Calculated properties

Calculations on N3 V1 W2 [C2/m, No. 12] with r2SCAN yield a magnetic moment per atom of 0.0 μB/atom. Calculations on Li3SbTe4 [P-43m] with PBE yield a volume per atom of 40 Å3/atom. Calculations on NaLaO2 [R-3m] with LDA yield a hole effective mass (harmonic mean over directions) of 1.184 m_0. Calculations on Ga6Al2P7As [P3m1] (+1.5% biaxial strain in the (0001) plane) with PBEsol yield a hole effective mass (harmonic mean over directions) of 0.305 m_0, an elastic strain energy of 5.165 meV atom⁻¹ and an average in-plane stress (tensile positive) of 2.747 GPa. With MS2, we obtain for ordered CuTe$_{0.5}$Se$_{0.5}$ [P$\bar{6}$m2, No. 187] (-1% (0001) biaxial strain) a density of states N(E) averaged over approximately E$_{F}$ ± 0.2 eV of 0.514 states/eV per atom, an elastic strain energy of 1.346 meV atom⁻¹ and an average in-plane stress (tensile positive) of -1.068 GPa. Calculations on Ga1 In5 Se4 Te2 [P3m1, No. 156] (uniaxial strain ∥ [11$\bar{2}$0]: +1%) with PBE+D3(BJ) yield a volume per atom of 30 Å3/atom. Calculations on HgZn2PBi [P4mm] with PBE+D3(BJ) yield a formation energy of 0.1 eV atom⁻¹. Calculations on Co2Cu [I4/mcm] with PBEsol yield a volume per atom of 11 Å3/atom. Calculations on MgSn5O6 [P4mm] (+1.2% biaxial strain in the (001) plane) with PBE+D3(BJ) yield a hole effective mass (harmonic mean over directions) of 1.642 m_0, an elastic strain energy of 2.380 meV atom⁻¹ and an average in-plane stress (tensile positive) of 1.926 GPa. With PW91, we obtain for Cd6Se5Te [R3] (remark: doubtful: it includes the strain energy of another functional's geometry) a formation energy of -0.6 eV atom⁻¹. With PBE, we obtain for a two-dimensional structure of Cl1 Ga2 N1 a hole effective mass (harmonic mean over directions) of 0.468 m_0. With PBEsol, we obtain for cinnabar-type HgTe a B$_{0}$ of 32 GPa. Experimentally, HgTe (F-43m) has a bulk modulus of 47.59 GPa. With PBE, we obtain for Co2 V1 [P$\bar{3}$m1, No. 164] a magnetic moment per atom of 0.5 μB/atom. Calculations on C1 Hf1 Mo1 N1 [P3m1, No. 156] with PBE yield a density of states N(E) averaged over approximately E$_{F}$ ± 0.2 eV of 0.370 states/eV per atom and a mean Fermi speed of 3.800 10⁵ m/s. Calculations on WMo2N3 [P-6m2] (-1% biaxial strain in the (11-20) plane) with LDA yield a calculated VBM–CBM gap of 0.0 eV. Calculations on Co2 Sn1 [P6$_{3}$/mmc, No. 194] (under 6 GPa) with r2SCAN yield a density of states N(E) averaged over approximately E$_{F}$ ± 0.2 eV of 0.991 states/eV per atom, a spin polarization near E$_{F}$ of -58.08 % and a maximum spin magnetic moment on a single atom of 1.536 μ_B.